{"compound": "GdYO2", "space_group": "R3m", "method": "revPBE", "net magnetic moment [μB per atom]": 1.7}
{"compound": "pseudocubic cadmium indium selenide", "method": "DFT-PBEsol", "volume [Å³ per atom]": 28}
{"compound": "ordered Mg₀.₂₅Zn₀.₇₅O", "space_group": "No. 156", "method": "DFT-PBE", "lowest optical phonon at the zone centre (negative if imaginary) [cm⁻¹]": 72.51}
{"compound": "ordered Hf₀.₁₂₅Ti₀.₈₇₅Si", "space_group": "No. 47", "system": "uniaxially strained by +1.6% along [010], zero transverse strain", "method": "DFT-PBEsol", "density of states within about 0.4 eV of the Fermi level [states/eV per atom]": 0.587, "energy relative to the unstrained cell [meV/atom]": 2.567, "uniaxial stress, positive in tension [GPa]": 3.966}
{"compound": "IrCu3", "space_group": "R-3m", "method": "DFT-r2SCAN", "remark": "doubtful: it includes the strain energy of another functional's geometry", "formation energy [eV per atom]": 0.1}
{"compound": "YAlO3", "space_group": "R32", "system": "+2.4% uniaxial strain along [1-100], other dimensions held", "method": "DFT-PBEsol", "remark": "without LO-TO splitting", "highest zone-center phonon frequency [cm⁻¹]": 674}
{"compound": "yttrium orthoferrite", "space_group": "No. 194", "system": "+3% (0001) biaxial strain", "method": "DFT-r2SCAN", "remark": "not the ground state", "strain normal to the (0001) plane [%]": -3.642}
{"compound": "Co₂Al₁₃Cd", "space_group": "No. 38", "system": "-0.5% (001) biaxial strain", "method": "CHGNet 0.3.0 (machine-learned potential)", "remark": "doubtful: it relaxed to a cell whose proportions differ from the given one's by over 8%", "energy relative to the unstrained cell [meV/atom]": 0.225, "mean in-plane stress, positive in tension [GPa]": -0.403}
{"compound": "PbZnSeTe", "space_group": "No. 160", "method": "DFT (LDA)", "mean electron effective mass [electron masses]": 0.40}
{"compound": "Ru₅Cu₂Al₃", "space_group": "No. 10", "method": "PW91", "formation energy [eV per atom]": -0.2}
{"compound": "CoRuNiSi₆", "space_group": "No. 156", "method": "revTPSS", "remark": "doubtful: it includes the strain energy of another functional's geometry", "formation energy [eV per atom]": -0.4}
{"compound": "InGaO₃", "space_group": "No. 161", "system": "+1.6% (0001) biaxial strain", "method": "revPBE", "theoretical smallest direct gap [eV]": 1.103, "experimental value": "unstrained InGaO3 (β-Ga2O3 type, C2/m): band gap 3.3 eV (approximate)"}